DFT results

At the MS-PBEl level, In6La5Y (001) (space group Immm) (8.2 Å film) shows an electron work function of 2.98 eV. At the DFT-r2SCAN level, Ti6CuTe2 (space group P-62m) shows an a of 7.110 angstrom, a lattice parameter c of 3.621 angstrom, a volumetric mass density of 6.348 g/cm³, a ⟨dNN⟩ of 2.659 angstrom and a mean interatomic distance between tellurium and its 9 nearest neighbouring atoms of 2.813 angstrom. According to DFT-HSE06, AcCsTe2 (11-20) (space group R-3m) (7.2 Å film) has a computed minimum direct band gap of 2.036 eV. According to DFT-PBEsol, LaN2 (space group C2/c) has a θD from the mean sound velocity of 368.0 K. According to RS-DDH, Ge incorporated on the Al sublattice (Ge_Al) in AlInMgSe4 (space group I-4) (1 in 8) has a computed width of the largest electronic gap close to EF of 1.697 eV, a computed energy gap between occupied and unoccupied states of 1.008 eV, a net spin magnetisation per cell of 1 μ_B and a maximum atom-resolved spin moment of 0.151 μ_B. According to HSE12s, HgSb2 (space group I41/amd) has a computed band gap Eg of 0.00 eV. According to DFT-HSE06, O6V2Zn (110) (space group Amm2) (5.6 Å film) has an ionization potential (IP) of 8.73 eV. At the DFT-r2SCAN level, Zn incorporated on the Hg sublattice (Zn_Hg) in beta-HgS (space group F-43m) (3.7% Zn) shows an a of 5.909 angstrom, a ⟨dNN⟩ (dopant site, 4-fold coordination) of 2.371 angstrom and a volume change per atom of -0.981 %. At the DFT-HSE06 level, the neutral Pt vacancy (V_Pt) in Ga2PtRh3 (space group P2/m) (24-atom cell) shows a density of states within about 0.4 eV of the Fermi energy of 0.480 states/eV per atom. At the DFT-r2SCAN level, Br3Ca2CdSb (space group P4/mmm) shows a reflectivity R(λ = 589 nm) of 19.56 %, a n(589 nm) of 2.499, an optical extinction coefficient at a wavelength of 589 nm of 0.429, a n(193 nm) of 1.825 and an optical extinction coefficient at a wavelength of 193 nm of 1.235. According to DFT-PBEsol, the (10-10) surface of La3Pd2NiSn3 (space group P-62m) (13.1 Å film) has an electron work function of 2.81 eV. At the DFT-PBEsol level, Pb substituting for Al (site 5 of 5) in Ag3Al5 (space group P4mm) (1 in 20) shows an energy of substitution of 1.31 eV.